## orthorhombic Ca<sub>2</sub>MgNi<sub>2</sub>O<sub>6</sub> (#38)
BEEF-vdW results
calculated band gap E<sub>g</sub>: 0.00 eV

## NbNi2, (001) film, about 11 Å thick (on the ordered crystal's own axes)
DFT (PBEsol) results
a: 4.466 Å
cell length b: 7.778 Å
avg. NN distance r<sub>NN</sub>: 2.489 Å
thickness d from the bottommost to the topmost atom: 8.851 Å

## trigonal Ba<sub>3</sub>Sr<sub>2</sub>In<sub>4</sub> (#164)
DFT (PBEsol) results
density of states within about 0.2 eV of the Fermi energy: 0.650 states/eV per atom
G<sub>H</sub>: 14.85 GPa
Hill Young's modulus E<sub>H</sub>: 36.80 GPa
elastic stiffness constant C<sub>11</sub>: 50.08 GPa
elastic stiffness constant C<sub>12</sub>: 15.20 GPa
elastic stiffness constant C<sub>13</sub>: 8.28 GPa

## hexagonal Hf<sub>2</sub>CrB<sub>6</sub> (#191), (10-10) face, d<sub>slab</sub> = 18.4 Å
HSE06 hybrid DFT results
density of states within about 0.2 eV of the Fermi energy: 0.180 states/eV per atom
spin polarization near the Fermi level: -7.49 %
largest on-site spin moment: 2.705 μB

## KNa4I5 (Immm)
r2SCAN+D3(BJ)-ATM results
calculated E<sub>g</sub> (direct): 4.417 eV

## orthorhombic Cu<sub>2</sub>CaSiTe<sub>4</sub> (#42)
GAM results
remark: doubtful
hole effective mass (harmonic mean over directions): 0.567 m₀

## 1T-tantalum carbosulfide, 2D sheet, 2-layer
r2SCAN+D3(BJ) results
work function φ: 5.50 eV

## rhombohedral Cm<sub>3</sub>CdO<sub>4</sub> (#166), neutral point defect Cm<sub>Cd</sub>, 32-atom supercell
HSE12 results
net μ<sub>spin</sub> per cell: 7.341 μB
largest on-site spin moment: 6.574 μB

## Hg3Zn2Te5 (F222), Al substituting for Zn, 1 in 6
HSE06 hybrid DFT results
calculated largest energy gap near the Fermi level: 0.511 eV
calculated HOMO-LUMO energy gap ΔE<sub>HL</sub>: 0.000 eV

## rhombohedral Sn<sub>2</sub>Si<sub>7</sub>C (#160), (11-20) face, d<sub>slab</sub> = 7.7 Å
DFT-LDA results
work function φ: 4.61 eV

## WCuAl (P3112)
PET-MAD-S 1.6 (machine-learned potential) results
elastic stiffness constant C<sub>11</sub>: 218.9 GPa
elastic stiffness constant C<sub>12</sub>: 157.9 GPa
elastic stiffness constant C<sub>13</sub>: 114.8 GPa
elastic stiffness constant C<sub>33</sub>: 333.6 GPa
elastic stiffness constant C<sub>44</sub>: 70.49 GPa

## In4Al2P5As (Cm), neutral In vacancy (site 2 of 4), 48-atom cell
WC results
remark: doubtful: the moment doesn't fit the electron count, so bands are partly filled on this k-mesh
net μ<sub>spin</sub> per cell: 2.833 μB
largest on-site spin moment: 0.550 μB

## A-type samarium oxide
HSE06 hybrid DFT results
remark: doubtful: the run may have ended in a false, metastable or unconverged electronic or spin state
calculated band gap E<sub>g</sub>: 0.00 eV
measured: Sm2O3 (phase not stated): band gap 5.0 eV

## monoclinic NiV<sub>2</sub>Se<sub>4</sub> (#12), (0 1 0) face, d<sub>slab</sub> = 6.7 Å
DFT (PBEsol) results
density of states within about 0.2 eV of the Fermi energy: 0.844 states/eV per atom

## Nb3WC4 (R-3m), (11-20) surface, 7.8 Å film
HSE12 results
work function φ: 3.93 eV

## TiNi4Al5 (P4/mmm), (101) surface, 11.2 Å film
HSE06 hybrid DFT results
calculated band gap E<sub>g</sub>: 0.00 eV